First-principles data

Formula; Symmetry; System; Theory; Remark; Result
CuAu; P4/mmm; in the NiCu lattice; DFT (PBEsol); -; "density of states within about 0.2 eV of the Fermi level 0.206 states/eV per atom; mean Fermi velocity 12.19 10⁵ m/s; Drude plasma energy (mean over directions) 9.092 eV; Drude plasma energy (in the basal plane) 8.655 eV; Drude plasma energy (along c) 9.909 eV; resistivity times mean free path, ρλ (mean over directions) 7.843 10⁻¹⁶ Ω m²"
HfTi3Si4; Pm; +1.5% biaxial strain in the (001) plane; DFT (PBEsol); -; density of states within about 0.2 eV of the Fermi level 0.309 states/eV per atom
CdHgS2; P4/mmm; -; DFT (PBEsol); -; "density of states within about 0.2 eV of the Fermi level 0.265 states/eV per atom; mean Fermi velocity 5.367 10⁵ m/s"
In4PAsSb2; R3m; biaxially strained by -1.5% in the (0001) plane; PBE+D3(BJ); doubtful; density of states within about 0.2 eV of the Fermi level 0.051 states/eV per atom
Zr2NO; R-3m; at 10 gigapascals; DFT (PBEsol); -; "density of states within about 0.2 eV of the Fermi level 0.371 states/eV per atom; mean Fermi velocity 7.755 10⁵ m/s"
V2NbN3; P-6; +0.75% biaxial strain in the (0001) plane; r2SCAN meta-GGA; doubtful: the average over energy may be far from the value at the Fermi level itself, and can even change the other way; density of states within about 0.2 eV of the Fermi level 0.260 states/eV per atom
FeVC; P3m1; -; PW91; -; "density of states within about 0.2 eV of the Fermi level 0.907 states/eV per atom; mean Fermi velocity 2.331 10⁵ m/s; spin polarisation near the Fermi level 19.84 %; largest spin moment on one atom 1.084 μB"
CeCsO2; P4/mmm; +2% [001] uniaxial strain; DFT (PBE); doubtful; "density of states within about 0.2 eV of the Fermi level 0.872 states/eV per atom; spin polarisation near the Fermi level 82.07 %"
AlNi4Ce; Cmmm; in the CeNi4Si lattice; DFT (PBE); doubtful; density of states within about 0.2 eV of the Fermi level 0.984 states/eV per atom
CrNbP8; C2; in the VCrP8 lattice; DFT (PBEsol); -; density of states within about 0.2 eV of the Fermi level 0.256 states/eV per atom
Zr2HfCN2; Imm2; +1.8% shear, axes [001] and [100]; DFT (PBE); -; "density of states within about 0.2 eV of the Fermi level 0.284 states/eV per atom; energy relative to the unstrained cell 2.456 meV/atom; shear stress 3.591 GPa"
AlW4N5; I4/m; at 3 gigapascals; DFT (PBE); doubtful; density of states within about 0.2 eV of the Fermi level 0.205 states/eV per atom
B20 NiSi; P213; -; WC; -; density of states within about 0.2 eV of the Fermi level 0.349 states/eV per atom
WPI; P-6m2; -; DFT-LDA; -; density of states within about 0.2 eV of the Fermi level 0.641 states/eV per atom
Mn2Cu2AsSb; P4mm; -2.4% [001] uniaxial strain; DFT (PBEsol); not the ground state; "density of states within about 0.2 eV of the Fermi level 0.598 states/eV per atom; spin polarisation near the Fermi level -39.08 %; largest spin moment on one atom 3.558 μB; energy relative to the unstrained cell 2.362 meV/atom; uniaxial stress, positive in tension -2.197 GPa"
A15 Cr3Pt; Pm-3n; started as P42/mmc; DFT (PBEsol); -; "density of states within about 0.2 eV of the Fermi level 1.471 states/eV per atom; energy relative to the P63/mmc structure -17.42 meV/atom"
VTiGe2; Pmm2; +2.25% shear, axes [001] and [010]; DFT (PBE); -; "density of states within about 0.2 eV of the Fermi level 0.671 states/eV per atom; mean Fermi velocity 3.892 10⁵ m/s; energy relative to the unstrained cell 2.337 meV/atom; shear stress 2.169 GPa"
Ce2CoAgIn; Pmc21; +2% biaxial strain in the (100) plane, other dimensions held; DFT (PBE); -; "density of states within about 0.2 eV of the Fermi level 2.032 states/eV per atom; largest spin moment on one atom 0.333 μB; energy relative to the unstrained cell 7.131 meV/atom; mean in-plane stress, positive in tension 2.608 GPa"
L12 Cu3Pd; -; biaxially strained by -4.5% in the (001) plane; DFT (PBEsol); -; "density of states within about 0.2 eV of the Fermi level 0.349 states/eV per atom; mean Fermi velocity 7.123 10⁵ m/s; energy relative to the unstrained cell 35.01 meV/atom; mean in-plane stress, positive in tension -11.02 GPa"
Ni3PtGeSi3; Pm; under uniaxial strain of +2.4% in the [010] direction, other dimensions fixed; DFT (PBEsol); -; "density of states within about 0.2 eV of the Fermi level 0.307 states/eV per atom; energy relative to the unstrained cell 5.402 meV/atom; uniaxial stress, positive in tension 5.596 GPa"
FeSrNC2; P4/mmm; -; DFT (PBEsol); -; "density of states within about 0.2 eV of the Fermi level 0.801 states/eV per atom; spin polarisation near the Fermi level -47.58 %; largest spin moment on one atom 0.412 μB"
VTiTa2C4; P2/m; biaxially strained by -2% in the (010) plane; DFT (PBEsol); -; "density of states within about 0.2 eV of the Fermi level 0.397 states/eV per atom; energy relative to the unstrained cell 18.23 meV/atom; mean in-plane stress, positive in tension -14.20 GPa"
niccolite (NiAs); -; -; revPBE; -; "density of states within about 0.2 eV of the Fermi level 0.602 states/eV per atom; mean Fermi velocity 5.227 10⁵ m/s"
VTiZr2Si4; Pmm2; -; optB88-vdW; -; density of states within about 0.2 eV of the Fermi level 0.533 states/eV per atom